DFT results

| Compound | System | Method | Remark | Result |
|---|---|---|---|---|
| amorphous Si2N2O surface with 1.7 NH2/nm², 3.4 OH/nm² and 3.4 NH/nm² | etch step (*NH)2(*O)Si(OH) + HF(g) + HF(g) → (*NH)2SiF(OH) + *OH + HF(g) (HF breaking the Si-O back bond, with a second HF as the proton's relay), central Si with r(Si–O) = 1.62, 1.66 Å and r(Si–N) = 1.70, 1.73 Å before reaction, scissile bond 1.66 Å, A_cell = 1.18 nm² | r2SCAN+rVV10 | one patch of a glass that a learned potential made; one site of one small amorphous model; the surface is metastable, as it has a lower form | calculated gap of the thin slab with its surface states (before the step) 4.44 eV; calculated gap of the thin slab with its surface states (at the transition state) 4.46 eV |
| α-cristobalite SiO2(101) with 4.9 NH2 per nm² | etch step (*O)3SiF + HF(g) → (*O)2SiF2 + *OH (HF breaking the Si-O back bond), 1.63 nm² cell | HSE06-D3(BJ)//r2SCAN+rVV10 | the surface is metastable, as it has a lower form | calculated gap of the thin slab with its surface states (before the step) 5.93 eV; highest occupied level of the slab (before the step, relative to vacuum) -6.62 eV; lowest unoccupied level of the slab (before the step, relative to vacuum) -0.69 eV; calculated gap of the thin slab with its surface states (at the transition state) 6.12 eV; calculated gap of the thin slab with its surface states (with the products adsorbed) 5.99 eV |
| (10-10) surface of GaN with one NH2 group on each outermost gallium atom and one hydrogen atom on each outermost nitrogen atom | reaction N-GaCl2* + NH3 → N-GaCl(NH2)* + HCl (co-reactant's ligand exchange; following N-H* + GaCl3 → N-GaCl2* + HCl; the grafted Ga is bonded to one N and one NH2 of the surface), cell area 0.99 nm² | HSE06-D3(BJ)//r2SCAN+rVV10 | - | calculated gap of the thin slab with its surface states (before the step) 3.58 eV; highest occupied level of the slab (before the step, relative to vacuum) -6.44 eV; lowest unoccupied level of the slab (before the step, relative to vacuum) -2.86 eV; calculated gap of the thin slab with its surface states (after the step, with any gaseous product gone) 3.57 eV; highest occupied level of the slab (after the step, with any gaseous product gone, relative to vacuum) -5.98 eV; lowest unoccupied level of the slab (after the step, with any gaseous product gone, relative to vacuum) -2.41 eV |
| H-terminated Ge(111) (one H per surface Ge atom) | etch step (*Ge)GeH3 + *Ge-H → *Ge + *Ge + GeH4(g) (GeH4 leaving, with a neighbour's H; once the site has reacted with 2 H2), cell area 1.25 nm² | HSE06-D3(BJ)//r2SCAN+rVV10 | its k-points omit Γ, so the gap may be too wide; may include the relief of strain in an etched pit | calculated gap of the thin slab with its surface states (after the step, with any gaseous product gone) 0.58 eV; highest occupied level of the slab (after the step, with any gaseous product gone, relative to vacuum) -4.89 eV; lowest unoccupied level of the slab (after the step, with any gaseous product gone, relative to vacuum) -4.31 eV |
| Si0.5Ge0.5(100)-(2×1), with one F on each dimer atom | etch step F2(g) → F (on a further Ge and a further Si) + F (on the site's neighbour Si), with the surface's Ge-Si parted (the first reaction of F2 near the Ge-Si back bond of (*Ge)(*Si)(*SiF)GeF), at a site with one Ge that starts bonded to F at 1.75, Si at 2.40, Si at 2.47 and Ge at 2.44 Å, 1.22 nm² cell | HSE06-D3(BJ)//r2SCAN+rVV10 | its k-points omit Γ, so the gap may be too wide; one random arrangement of the alloy | calculated gap of the thin slab with its surface states (before the step) 1.82 eV; highest occupied level of the slab (before the step, relative to vacuum) -7.39 eV; lowest unoccupied level of the slab (before the step, relative to vacuum) -5.56 eV; calculated gap of the thin slab with its surface states (with the products adsorbed) 1.62 eV |
| Si(100)-(2×1), with one Cl on each dimer atom | etch step (*Si)2(*SiCl)SnCl → the surface without it + SnCl2(g) (SnCl2 leaving, with its neighbour's Cl; Sn in place of the reacting Si atom), 1.18 nm² cell | r2SCAN+rVV10 | for the first to leave a perfect terrace; its k-points omit Γ, so the gap may be too wide; other bonds change too | calculated gap of the thin slab with its surface states (after the step, with any gaseous product gone) 0.76 eV |
| bare rutile SnO2(110) slab | etch step *OH + *OH → *O + H2O(g) (H2O forming from OH and a neighbouring OH; once the site has reacted with 2 HF), cell area 1.29 nm² | HSE06-D3(BJ)//r2SCAN+rVV10 | sensitive to the slab's thickness; the initial surface may have a lower form | calculated gap of the thin slab with its surface states (before the step) 2.45 eV; highest occupied level of the slab (before the step, relative to vacuum) -8.78 eV; lowest unoccupied level of the slab (before the step, relative to vacuum) -6.32 eV |